DFT results

## TMS-functionalized SiO₂(101) (α-cristobalite, 2.4 OTMS and 2.4 OH per nm²), band of the antisymmetric C-H stretch of CH3 bonded to Si (6 modes per cell) at the reacting site before the step O-H* + HfCl4 → O-HfCl3* + HCl, lateral cell size 1.6 nm²
GGA-PBEsol results
remark: not checked against measurements; one of several forms of this termination
infrared intensity (per cell, field normal to the surface): 4.3 km/mol